Simulation summary

Task: estimate the G0W0@ωB97X-D3(BJ)//ωB97X-D3(BJ) result for gaseous VEt3(OH) (name: triethyl(hydroxo)vanadium) (remark: not checked against measurements).
Answer: E_B of occupied level 19 (numbered from the HOMO, degenerate levels grouped) 29.9 eV

Task: estimate the G0W0@ωB97X-D3(BJ)//ωB97X-D3(BJ) result for gaseous Co(C2H4)2 (name: bis(ethylene)cobalt) (remark: not checked against measurements; spin-contaminated).
Answer: E_B of occupied level 19 (numbered from the HOMO, degenerate levels grouped) 24.1 eV

Task: estimate the G0W0@ωB97X-D3(BJ)//ωB97X-D3(BJ) result for gaseous Ru(allyl)Br(CO)3 (name: (allyl)bromotricarbonylruthenium) (remark: not checked against measurements).
Answer: E_B of occupied level 19 (numbered from the HOMO, degenerate levels grouped) 35.4 eV

Q: What does G0W0@ωB97X-D3(BJ)//ωB97X-D3(BJ) give for gaseous Fe(CO)4(SMe2) (name: tetracarbonyl(dimethyl sulfide)iron) (remark: not checked against measurements)?
A: The E_B of occupied level 19 (numbered from the HOMO, degenerate levels grouped) is 23.7 eV, the E_B of occupied level 20 (numbered from the HOMO, degenerate levels grouped) is 26.1 eV and the E_B of occupied level 21 (numbered from the HOMO, degenerate levels grouped) is 34.2 eV.

Task: estimate the G0W0@ωB97X-D3(BJ)//ωB97X-D3(BJ) result for gaseous WCp(CO) (name: carbonyl(cyclopentadienyl)tungsten) (remark: not checked against measurements; a ground state's spin is unsure).
Answer: E_B of occupied level 19 (numbered from the HOMO, degenerate levels grouped) 33.2 eV

Task: estimate the G0W0@ωB97X-D3(BJ)//ωB97X-D3(BJ) result for gaseous Co(CO)2(NO)(NH3) (name: amminedicarbonyl(nitrosyl)cobalt) (remark: not checked against measurements; spin-contaminated).
Answer: E_B of occupied level 19 (numbered from the HOMO, degenerate levels grouped) 19.9 eV, E_B of occupied level 20 (numbered from the HOMO, degenerate levels grouped) 21.6 eV, E_B of occupied level 21 (numbered from the HOMO, degenerate levels grouped) 29.2 eV, E_B of occupied level 22 (numbered from the HOMO, degenerate levels grouped) 33.8 eV and E_B of occupied level 23 (numbered from the HOMO, degenerate levels grouped) 34.7 eV

Q: What does G0W0@ωB97X-D3(BJ)//ωB97X-D3(BJ) give for gaseous Ru(Me-amd)2(CO)2 (name: dicarbonylbis(N,N'-dimethylacetamidinato)ruthenium) (remark: not checked against measurements)?
A: The E_B of occupied level 19 (numbered from the HOMO, degenerate levels grouped) is 16.1 eV, the E_B of occupied level 20 (numbered from the HOMO, degenerate levels grouped) is 17.1 eV, the E_B of occupied level 21 (numbered from the HOMO, degenerate levels grouped) is 18.2 eV, the E_B of occupied level 22 (numbered from the HOMO, degenerate levels grouped) is 21.0 eV, the E_B of occupied level 23 (numbered from the HOMO, degenerate levels grouped) is 22.8 eV and the E_B of occupied level 24 (numbered from the HOMO, degenerate levels grouped) is 23.6 eV.

Task: estimate the G0W0@ωB97X-D3(BJ)//ωB97X-D3(BJ) result for gaseous Ru(PhEt)(C4H6) (name: (butadiene)(ethylbenzene)ruthenium) (remark: not checked against measurements).
Answer: E_B of occupied level 19 (numbered from the HOMO, degenerate levels grouped) 19.2 eV, E_B of occupied level 20 (numbered from the HOMO, degenerate levels grouped) 19.8 eV, E_B of occupied level 21 (numbered from the HOMO, degenerate levels grouped) 20.0 eV, E_B of occupied level 22 (numbered from the HOMO, degenerate levels grouped) 20.9 eV, E_B of occupied level 23 (numbered from the HOMO, degenerate levels grouped) 21.9 eV and E_B of occupied level 24 (numbered from the HOMO, degenerate levels grouped) 23.4 eV